{"formula": "gas-phase ion-pair formation e⁻ + tBuI → CH3CICH3⁺ + CH3⁻ + e⁻", "case": "parent molecule: tert-butyl iodide", "xc": "PBE0-D3(BJ)//ωB97X-D3(BJ)", "remark": "not checked against measurements", "thermodynamic threshold (T = 0 K) [eV]": 10.75}
{"formula": "gas-phase dissociative electron attachment e⁻ + ZnCl(dmp) → ZnCl + dmp⁻", "case": "dmp: 3-dimethylaminopropyl", "xc": "r2SCAN-D4//ωB97X-D3(BJ)", "remark": "not checked against measurements", "thermodynamic threshold (T = 0 K) [eV]": 3.51}
{"formula": "EI fragmentation CoI(CO)3 + e⁻ → [CO]⁺ + CoI(CO)2 + 2e⁻ (gas phase)", "xc": "PBE0-D3(BJ)//ωB97X-D3(BJ)", "remark": "not checked against measurements; a ground state's spin is unsure", "thermodynamic threshold (T = 0 K) [eV]": 15.01}
{"formula": "gas-phase dissociative ionization e⁻ + HiPr-fmd → (CH3)2CHNCHNH + iPr⁺ + 2 e⁻", "case": "parent molecule: N,N'-diisopropylformamidine", "xc": "ωB97M-V//ωB97X-D3(BJ)", "thermodynamic threshold (T = 0 K) [eV]": 10.68}
{"formula": "gas-phase dissociative electron attachment e⁻ + SiH3(NMe2) → SiH3⁻ + NMe2", "xc": "B2GP-PLYP-D3(BJ)//ωB97X-D3(BJ)", "remark": "not checked against measurements", "thermodynamic threshold (T = 0 K) [eV]": 2.55}
{"formula": "gas-phase electron–FeOF collision process yielding the FeF⁺ fragment ion, a neutral O atom and 2 free electrons", "xc": "PBE0-D3(BJ)//ωB97X-D3(BJ)", "remark": "not checked against measurements; a ground state's spin is unsure", "thermodynamic threshold (T = 0 K) [eV]": 12.53}
{"formula": "gas-phase dissociative electron attachment e⁻ + WO2Et2 → WO2Et + C2H5⁻", "xc": "ωB97M-V//ωB97X-D3(BJ)", "remark": "not checked against measurements", "thermodynamic threshold (T = 0 K) [eV]": 3.43}
{"formula": "dissociative ionization of gaseous RhF2(OH) to RhF2⁺ + OH + 2e⁻ by electron impact", "xc": "PBE0-D3(BJ)//ωB97X-D3(BJ)", "remark": "not checked against measurements", "thermodynamic threshold (T = 0 K) [eV]": 12.67}
{"formula": "electron-induced dipolar dissociation of gaseous CF3NF2 into CF3⁺ and NF2⁻", "case": "parent molecule: pentafluoromethylamine", "xc": "PBE0-D3(BJ)//ωB97X-D3(BJ)", "remark": "not checked against measurements", "thermodynamic threshold (T = 0 K) [eV]": 10.72}
{"formula": "SiHCl2 + Cl⁻ channel of DEA to gaseous SiHCl3", "xc": "PBE0-D3(BJ)//ωB97X-D3(BJ)", "remark": "not checked against measurements", "thermodynamic threshold (T = 0 K) [eV]": 1.09}
{"formula": "gas-phase dissociative ionization e⁻ + GaMe2(NH3) → GaMe2 + NH3⁺ + 2 e⁻", "xc": "r2SCAN-D4//ωB97X-D3(BJ)", "remark": "not checked against measurements", "thermodynamic threshold (T = 0 K) [eV]": 10.53}
{"formula": "gas-phase dissociative electron attachment e⁻ + W(NtBu)(NMe2) → W(NMe2) + NtBu⁻", "xc": "PBE0-D3(BJ)//ωB97X-D3(BJ)", "remark": "not checked against measurements; a ground state's spin is unsure", "thermodynamic threshold (T = 0 K) [eV]": 5.19}
{"formula": "the gas-phase ion-pair formation e⁻ + SnH3Br → SnH2Br⁺ + H⁻ + e⁻", "xc": "ωB97M-V//ωB97X-D3(BJ)", "remark": "not checked against measurements", "thermodynamic threshold (T = 0 K) [eV]": 10.07}
{"formula": "the gas-phase dissociative ionization e⁻ + HfCpF3 → HfF3⁺ + Cp + 2 e⁻", "xc": "ωB97M-V//ωB97X-D3(BJ)", "remark": "not checked against measurements", "thermodynamic threshold (T = 0 K) [eV]": 12.43}
{"formula": "the gas-phase dissociative electron attachment e⁻ + RuH(CO) → RuH⁻ + CO", "xc": "PBE0-D3(BJ)//ωB97X-D3(BJ)", "remark": "not checked against measurements", "thermodynamic threshold (T = 0 K) [eV]": 1.66}
{"formula": "gas-phase dissociative electron attachment e⁻ + Al(OEt)2 → Al(OEt) + OEt⁻", "xc": "B2GP-PLYP-D3(BJ)//ωB97X-D3(BJ)", "remark": "not checked against measurements", "thermodynamic threshold (T = 0 K) [eV]": 1.14}
{"formula": "gas-phase dissociative ionization e⁻ + SeCl(NMe2) → Se(NMe2)⁺ + Cl + 2 e⁻", "xc": "r2SCAN-D4//ωB97X-D3(BJ)", "remark": "not checked against measurements", "thermodynamic threshold (T = 0 K) [eV]": 10.35}
{"formula": "dissociative electron attachment to gas-phase GeF(NH2)2 producing GeF(NH2)⁻ and NH2", "xc": "ωB97M-V//ωB97X-D3(BJ)", "remark": "not checked against measurements", "thermodynamic threshold (T = 0 K) [eV]": 1.21}
{"formula": "gas-phase ion-pair formation e⁻ + GeH2(OH) → GeH2⁺ (as loosely held pieces) + OH⁻ + e⁻", "xc": "PBE0-D3(BJ)//ωB97X-D3(BJ)", "remark": "not checked against measurements", "thermodynamic threshold (T = 0 K) [eV]": 10.39}
{"formula": "WCl3(NH2) + Cl⁻ channel of DEA to gaseous WCl4(NH2)", "xc": "r2SCAN-D4//ωB97X-D3(BJ)", "remark": "not checked against measurements", "thermodynamic threshold (T = 0 K) [eV]": -0.02}
{"formula": "EI fragmentation ZrF3(NH2) + e⁻ → [NH2]⁺ + ZrF3 + 2e⁻ (gas phase)", "xc": "B2GP-PLYP-D3(BJ)//ωB97X-D3(BJ)", "remark": "not checked against measurements", "thermodynamic threshold (T = 0 K) [eV]": 15.44}
{"formula": "gas-phase dissociative electron attachment e⁻ + Ti(MeCp)I3 → Ti(MeCp)I2⁻ + I", "xc": "ωB97M-V//ωB97X-D3(BJ)", "remark": "not checked against measurements; far from the other functionals", "thermodynamic threshold (T = 0 K) [eV]": -0.12}
{"formula": "the gas-phase ion-pair formation e⁻ + WCp(CO)(NO) → WCp(CO)⁺ + NO⁻ + e⁻", "xc": "ωB97M-V//ωB97X-D3(BJ)", "remark": "not checked against measurements; far from the other functionals; a ground state's spin is unsure", "thermodynamic threshold (T = 0 K) [eV]": 9.97}
{"formula": "dissociative ionization of gaseous AlFCl into AlCl + F⁺ + 2 e⁻ by electron impact", "xc": "B2GP-PLYP-D3(BJ)//ωB97X-D3(BJ)", "remark": "not checked against measurements", "thermodynamic threshold (T = 0 K) [eV]": 22.01}